BiSbTe2Se (space group R3m) was studied in r2SCAN+rVV10, where its elastic shear modulus equals 20 GPa and its Young's modulus equals 50 GPa.

AgCuSiTe3 (space group No. 9) (temperature: 600, bands: hse06, carriers: holes, doping: 19) was studied in perturbation theory (r2SCAN), where its high-frequency dielectric constant ε_∞ used in the AMSET calculation equals 12.9.

Within r2SCAN, F33Ho8Na9 (space group No. 1) is found to have an enthalpy of formation of -3.97 eV/atom.

LiCaZn3Al4 (space group P4/mmm) (spin-orbit: if heavy) was studied in r2SCAN, where its minimum over directions of the phonon-limited resistivity ρ at 300 K (r2SCAN, with SOC correction if any) equals 13.98 μΩ·cm, its resistivity along the most resistive direction divided by that along the least resistive (r²SCAN, any spin-orbit correction included) equals 2.03, its phonon-limited resistivity at 77 K from the Ziman formula (r2SCAN, including any spin-orbit correction) equals 2.45 μΩ·cm, its relative increase in electron-phonon resistivity with temperature at 300 K in r²SCAN (spin-orbit correction included, if any) equals 0.374 % per K, its Drude momentum relaxation time of electrons at 300 K in r2SCAN, with any spin-orbit coupling correction included equals 11.0 fs and its plasma energy ħω_p calculated with r2SCAN, including any SOC shift equals 5.15 eV.

Within PBEsol, the (201) surface of Sc2AlSi2 (space group P4/mbm) is found to have a surface energy per unit area of 1.48 J/m2.

Within r2SCAN, from the Fermi surface, ordered Hg0.25Cd0.75 (space group No. 221) is found to have a mean intraband plasma frequency of 9.15 eV.

Bi6O12Te (space group No. 2) was studied in r2SCAN, where its bulk elastic modulus equals 38 GPa.

I2MgSb2 (space group No. 160) (temperature: 600, bands: hse06, carriers: electrons, doping: 19) was studied in AMSET without the carriers' screening of phonons (r2SCAN's bands fitted to HSE06's, with spin-orbit coupling), where its electron POP scattering rate at 600 K (undoped crystal) equals 84.1 per ps and its AMSET thermopower at n = 10¹⁹ cm⁻³ and T = 600 K equals -453 μV/K.

Al3Hf5N(11-22) surface (space group No. 193) was studied in r2SCAN, where its surface energy per unit area equals 1.97 J/m2.

Within r2SCAN's bands fitted to HSE06's (with spin-orbit coupling), LiMoO2 (space group No. 2) (temperature: 900, bands: hse06, carriers: electrons, doping: 19) is found to have an E_CBM − E_VBM of the bands used (HSE06+SOC) of 1.81 eV.

Within r2SCAN, H6IrY(11-20) surface (space group No. 166) is found to have a surface energy per unit area of 0.36 J/m2.

Within r2SCAN+rVV10, the (172) surface of Ga3GeSbAs2 (space group Imm2) is found to have a surface energy per unit area of 0.82 J/m2.